Simulation summary

a single Mg adatom on bare NiAl(110) by RPBE (remark: the same calculation in r2SCAN+rVV10 missed its lab check on metal adatoms) → energy of adsorption from the free atom (negative for stable adsorption) -1.354 eV
the reaction Ni(Cp)* → Ni(cyclo[CCHCHCHCH])* + H* on Al-terminated Ni2Al3(10-11) by harmonic transition-state theory on optB88-vdW//rev-vdW-DF2 (remark: the same calculation in rev-vdW-DF2 missed its lab check on barriers) → log10 of the forward rate constant in s⁻¹ at 200 °C -2.7, log10 of the forward rate constant in s⁻¹ at 300 °C 0.0, log10 of the forward rate constant in s⁻¹ at 400 °C 1.8, log10 kb (s⁻¹ per site, unit coverages) at 300 °C 1.4
penetration of atomic nitrogen into the silicon-terminated (112) surface of tetragonal-phase WSi2, initial state: most stable subsurface site down to 2.15 Å, final state: most stable site 2.15–4.3 Å deep, moving atom: the most weakly adsorbed of 4 N per cell (4.8 nm⁻²), others remain adsorbed by r²SCAN+rVV10 on rescaled rev-vdW-DF2 geometries (remark: not checked against measurements; not the effective barrier, as the route passes a lower minimum that would trap the atom) → energy of the saddle point relative to the starting site, without zero-point energy 2.18 eV
alpha-GaN, phosphorus–cadmium defect pair (PN–CdGa), charge 0, spin 1/2, about Cs symmetry, nucleus: N with 3 Ga at 1.90 to 1.92 Å and 1 Cd at 2.13 Å, 3.46 Å from the atom with the most spin, mean of 3 alike by r²SCAN on HSE06 geometries → ¹⁴N NQCC -0.63 MHz, spin density integrated over the atom's Voronoi cell 0.073 electrons
N/H anion-site codoped P21/c monoclinic ZrO2 at 3.12% and 3.12% of anion sites respectively, σ = 0, Zr32O60N2H2 supercell by r²SCAN+rVV10 (remark: not checked against measurements) → energy above the polar orthorhombic phase (Pca2_1) -45.6 meV per formula unit
dissociative ionization of SiCl3(hmds) in the gas phase forming the SiCl3⁺ fragment ion, neutral bis(trimethylsilyl)amido and 2 electrons, hmds: bis(trimethylsilyl)amido by B2GP-PLYP-D3(BJ)//ωB97X-D3(BJ) (remark: not checked against measurements) → thermodynamic threshold (T = 0 K) 12.75 eV
hexagonal La2O3 (space group P-3m1), Y on La's site next to Zr on La's site, charge 0, spin 1/2, about Cs symmetry, nucleus: La with 7 O at 2.39 to 2.79 Å, 3.5 Å from the atom with the most spin, mean of 2 alike by PBEsol on HSE06 geometries (remark: this charge is never the stable one; the isotropic part lacks core polarization) → isotropic hyperfine constant a_iso of ¹³⁹La 3.99 MHz, anisotropic ¹³⁹La hyperfine coupling constant b (A∥ = a + 2b) 4.12 MHz
gaseous Ni(SiClF2)(tmeda)Cl, tmeda: tetramethylethylenediamine by ωB97X-D3(BJ) → electric dipole moment 11.33 D
(111) face of bare platinum, ordered monolayer of the phosphonic acid C8H19O3P (R-PO(OH)2 → RPO3H* + ½ H2, R = octyl), molecules packed at 5 per nm², 1 to a cell by rev-vdW-DF2 (remark: includes a rearrangement of the surface) → number of tail bonds in the gauche conformation 0 per cell, ⟨N_bonds⟩ (molecule–surface) 2 per molecule, mean molecule–substrate oxygen–platinum bond distance 2.17 angstrom
amorphous In-Ga oxide (In:Ga = 1:1), In atom (neighbours O at 2.04, 2.13, 2.13, 2.16 and 2.24 Å; H at 2.14 Å; nearest metal In at 3.05 Å; 2.14 Å from the defect) at an O vacancy holding one H (charge 0; as H on metal; the missing O was bonded to 3 In and 1 Ga; nearest metals Ga at 1.7 Å, In at 2.2 Å, In at 2.7 Å, In at 2.8 Å and Ga at 3.5 Å) by HSE06 on r²SCAN geometries (remark: a learned potential made the glass; this form is never the stable one in HSE06) → s-projected atomic spin population (PAW sphere) 0.004 electrons, l = 1 projected spin population in the atom's PAW augmentation sphere 0.005 electrons, atomic d spin population ρd within the PAW radius 0.003 electrons
4H-SiC (space group No. 186), phosphorus–carbon defect pair (PSi–CSi), 4H polytype, charge -1, C1 symmetry, local vibrational mode: the only one found about its light atoms, mainly a stretch of C-P by PBEsol at r²SCAN's lattice (remark: further local modes may be missing; may lie within the host's longitudinal optical band) → harmonic vibrational frequency 992 cm^-1
Si2N2O, recoil event initiated on the silicon sublattice, sinoite, axes c < b < a, struck atom with 3 N and 1 O bonds, 200-atom supercell at 0 K, kick about 3° off the outward extension of one bond, away from its neighbour, 68° from aiming at a bonded neighbour, 81° from the c axis, straight-line impact parameter 1.6 Å relative to the N atom 0.7 Å ahead, single MD run after a 42.8 eV kick by r²SCAN molecular dynamics → number of nitrogen vacancies remaining 0.00, number of oxygen vacancies remaining 0.00, number of silicon vacancies remaining 1, number of surviving interstitials, off-site atoms and antisites 4, number of atoms relocated to another lattice site of their own species 0.00, final PKA distance d_final from its starting site 5.6 angstrom
a-InZnO (In:Zn = 1:3), O atom (bonded to 4 Zn; 3.16 Å from the defect) at an O vacancy holding one H (charge -1; as H on metal; the missing O was bonded to 2 In and 1 Zn; nearest metals Zn at 1.9 Å, In at 2.1 Å, In at 2.2 Å, Zn at 2.6 Å and Zn at 2.9 Å) by r2SCAN (remark: not checked against measurements; a learned potential made the glass; it may ionize in a larger cell; metals trap two of the electrons, and in HSE06 such forms are almost never as stable as charge +1; without the cell's charged background, about 0.2 eV higher per unit of positive charge; with the core hole its sign may differ) → initial-state oxygen 1s core-electron binding energy minus its mean value in the film without defects 0.30 eV, initial-state O 1s core-level binding energy shift relative to the same atom in the defect-free structure 0.18 eV
surface reaction MoOCl4_ad → MoOCl3_ad + Cl_ad on Si-terminated Mo3Si(110) in the presence of 5.2 coadsorbed I per nm², 1.35 nm² surface supercell by harmonic transition-state theory on r²SCAN+rVV10//rev-vdW-DF2 (remark: the same calculation in rev-vdW-DF2 missed its lab check on clean surfaces' barriers; only an estimate, as no saddle converged; may be too fast, as any rise to the separated fragments isn't counted) → log10 of the forward rate constant in s⁻¹ at 200 °C 7.4, log10 of the forward rate constant in s⁻¹ at 300 °C 8.3, log10 of the forward rate constant in s⁻¹ at 400 °C 8.9
amorphous In-Ga oxide (In:Ga = 1:2), In atom (bonded to 5 O at 2.05 to 2.55 Å), defect-free, quenched sample 8 by LAK on r²SCAN geometries (remark: such values missed their lab check, which had only other elements; a learned potential made the glass) → ¹¹⁵In nuclear quadrupole coupling constant (C_Q) -287 MHz
Mg3CdTe4 (space group P-43m), Zr on Mg's site, an ordered alloy by HSE06 → E_ZPL (electron capture, initial charge +2) 1.70 eV, Franck–Condon shift for electron capture at charge +2 0.25 eV, average vibrational quantum for electron capture by a centre of charge +2 22 meV, lower limit of the Huang-Rhys parameter for electron capture at q = +2 11.4, classical ΔEb for nonradiative electron capture at charge +2 2.06 eV, photoluminescence peak energy for radiative recombination of a conduction-band electron with the defect in charge state +2 1.45 eV
a-GaZnO (Ga:Zn = 1:1), O atom (bonded to 1 Ga and 2 Zn; 3.37 Å from the defect) at an O vacancy with one H 3.9 Å away (charge -1; as H on metal; the missing O was bonded to 3 Ga; the metals nearest to the vacant site are Ga at 1.3 Å, Ga at 1.5 Å, Zn at 1.8 Å, Zn at 3.2 Å and Zn at 3.3 Å) by r2SCAN (remark: such values missed their lab check; a learned potential made the glass; metals trap two of the electrons) → ¹⁷O C_Q 4.81 MHz, ηQ 0.37
gaseous Te(tBu), name: (tert-butyl)tellurium by binary-encounter-Bethe (BEB) theory on G0W0 levels//ωB97X-D3(BJ) (remark: not checked against measurements) → kiz (Maxwellian, Te = 2 eV) 1.1e-15 m³/s, kiz (Maxwellian, Te = 3 eV) 6.6e-15 m³/s, kiz (Maxwellian, Te = 5 eV) 3.4e-14 m³/s, kiz (Maxwellian, Te = 10 eV) 1.5e-13 m³/s
first intermediate in the aqueous cleavage of the Si-Si bond of Si(OH)2-Si on an edge of a ten-atom cage cut from silicon and capped with H, as on a (100) face (a cluster model of silicon) by water (helped by NH3), 3 further explicit waters, etchant at 1 mol/L, associative path; at this point: adduct by B3LYP-D4/C-PCM → r(Si–Si_leaving) 2.381 angstrom
Cl-covered Si(111), reaction GeH2(g) + Cl* → GeH2Cl* (insertion in a surface bond) at a surface Si atom, 1.15 nm² cell by r²SCAN+rVV10 → zero-point energy correction to the adsorption energy before reaction 0.06 eV, zero-point energy correction to ΔE_rxn (separated reactants → product) 0.15 eV
gaseous SiMeCl2, name: dichloro(methyl)silicon by binary-encounter-Bethe (BEB) theory on G0W0 levels//ωB97X-D3(BJ) (remark: not checked against measurements) → total ionisation cross section σ_ion for 10 eV electrons 0.144 Å², total ionisation cross section σ_ion for 12 eV electrons 0.397 Å², total ionisation cross section σ_ion for 15 eV electrons 1.91 Å², total ionisation cross section σ_ion for 20 eV electrons 5.20 Å², total ionisation cross section σ_ion for 30 eV electrons 9.55 Å², total ionisation cross section σ_ion for 50 eV electrons 12.8 Å²
TiI4 adsorbate on the Al termination of Al3Ti(110) with an existing C2H5 adlayer (5.7 C2H5 nm⁻²), 1.4 nm² surface supercell by optB88-vdW//rev-vdW-DF2 (remark: the same calculation in rev-vdW-DF2 missed its lab check on clean surfaces; it binds differently on the clean surface) → adsorption energy relative to that on the clean surface (positive = destabilized) 1.73 eV
(111) face of bare aluminum, ordered monolayer of the thiol C11H24S (R-SH → RS* + ½ H2, R = undecyl) by r²SCAN+rVV10 on rev-vdW-DF2 geometries (remark: not checked against measurements; a thicker slab binds a little more weakly; a small difference, which magnifies errors) → ΔE per added molecule (3.63 → 4.15 molecules/nm², ΔE < 0 favorable) -1.5 eV, ΔE per added molecule (4.15 → 4.84 molecules/nm², ΔE < 0 favorable) -1.4 eV
clean (111) surface of iridium, O atom (in C5H7O2; bonded to C, and to Ir of the surface; O-C 1.26 Å, O-surface Ir 2.16 Å) of the adsorbed product of the step Cu(acac)2 → Cu(acac)* + acac*, coverage 0.98 × 10¹⁴ cm⁻² by PBEsol ΔSCF on r²SCAN+rVV10 geometries (remark: not checked against measurements; the product may have lower forms) → work-function-corrected O 1s binding energy shift vs. O with 2 bonded H neighbours in H2O vapour (Φ of the adsorbate-free surface added) -3.15 eV